First-principles data

Ta$_{2}$Fe in P$\bar{3}$m1, trigonal, pressurized to 2.5 GPa / r2SCAN / volume per atom: 15.1 A^3/atom
Cu$_{4}$TiTe$_{4}$ in I$\bar{4}$2m, tetragonal, +0.75% [110] uniaxial strain / LDA / calculated E$_{g}$ (direct): 1.177 eV